MnRu2Se5 (space group Pca21) by r²SCAN+rVV10 → formation enthalpy -0.56 eV/atom
Co$_{5}$Al (space group P$\bar{6}$2m, no. 189) by r2SCAN → total magnetic moment per atom 1.41 μB per atom
SrCdFe2O6 (space group R32) by r2SCAN → D$_{calc}$ 6.23 g/cm3, energy relative to competing phases 37 meV atom⁻¹, cohesive energy E$_{c}$ 4.71 eV/atom, Fermi-level density of states 0.07 per eV per atom
LiClO$_{4}$ (space group Pnma, no. 62) by HSE06 → calculated minimum direct energy gap 8.39 eV
FeSi$_{2}$P$_{4}$ (space group Cm, no. 8) by r²SCAN+rVV10 → total magnetic moment per atom 0.00 μB per atom
NbO (space group Pm$\bar{3}$m, no. 221), double counting: following, bands: r2scan, kelvin: 600 by r²SCAN+DMFT at 600 K → relative DMFT spectral weight of the magnetic ions at the poorer gap edge (taken as 0 for no gap or a gap set by a wide band) 0.00 %, quasiparticle residue from DMFT 0.90
Ni$_{3}$InP$_{5}$ (space group P2$_{1}$, no. 4) by r²SCAN+rVV10 → D$_{calc}$ 5.21 g/cm3, energy relative to competing phases 126 meV atom⁻¹, cohesive energy E$_{c}$ 4.23 eV/atom, Fermi-level density of states 0.35 per eV per atom
AlO(OH) (space group Pca21) by r2SCAN → formation enthalpy -2.47 eV/atom; vs measured: AlO(OH) (boehmite, Cmcm): formation enthalpy = -1000 kJ/mol (298 K)
TaVSbTe$_{6}$ (space group P3, no. 143) by r²SCAN+rVV10 → D$_{calc}$ 7.12 g/cm3, energy relative to competing phases 62 meV atom⁻¹, cohesive energy E$_{c}$ 3.76 eV/atom, Fermi-level density of states 0.44 per eV per atom
Gd$_{2}$SnO$_{4}$ (space group C2/c, no. 15) by r²SCAN+rVV10 → formation enthalpy -3.05 eV/atom
Sc2SnO5 (space group C2/c) by r²SCAN+rVV10 → formation enthalpy -3.14 eV/atom
GaTi$_{2}$SiN$_{5}$ (space group C222$_{1}$, no. 20) by r2SCAN → formation enthalpy -1.22 eV/atom
CaB2H8 (space group Pmna) by r2SCAN → total magnetic moment per atom 0.00 μB per atom
Ti$_{2}$RuO$_{6}$ (space group P2$_{1}$/c, no. 14) by LAK → formation enthalpy -2.67 eV/atom
Mn2Co2C (space group P4/mmm) by r2SCAN → volume 11.2 Å^3/atom
MoNiP$_{2}$ (space group P$\bar{3}$m1, no. 164) by r²SCAN+rVV10 → calculated electronic band gap 0.00 eV
GeLaO6P (space group P21/c) by r2SCAN → volume 12.5 Å^3/atom
CaCO$_{3}$ (space group P2$_{1}$/c, no. 14) by PBEsol → bulk modulus B 102 GPa; vs measured: CaCO3 (R-3c): bulk modulus = 74.7 GPa (adiabatic)
Th$_{2}$Fe$_{2}$In (space group Cmmm, no. 65) by r2SCAN → elastic shear modulus 30 GPa, elastic modulus 80 GPa
Cu2ZnO4 (space group I41/amd) by r²SCAN+U → total magnetic moment per atom 0.00 μB per atom
Sr$_{7}$Ni$_{2}$Pd$_{15}$ (space group P$\bar{3}$m1, no. 164), (0001) surface by PBEsol → surface energy per unit area 1.11 J/m2
BaAuF6 (space group C2/m) by r²SCAN+rVV10 → D$_{calc}$ 6.26 g/cm3, energy relative to competing phases 25 meV atom⁻¹, cohesive energy E$_{c}$ 3.76 eV/atom
LiYCo$_{2}$Al$_{2}$ (space group Imm2, no. 44), double counting: fixed, bands: r2scan, kelvin: 600 by r²SCAN+DMFT at 600 K with a fixed double counting → relative DMFT spectral weight of the magnetic ions at the poorer gap edge (taken as 0 for no gap or a gap set by a wide band) 0.00 %
Fe$_{4}$CoNi$_{3}$ (space group Im$\bar{3}$m, no. 229) by r2SCAN → D$_{calc}$ 8.30 g/cm3, energy relative to competing phases 113 meV atom⁻¹, cohesive energy E$_{c}$ 4.69 eV/atom, Fermi-level density of states 1.22 per eV per atom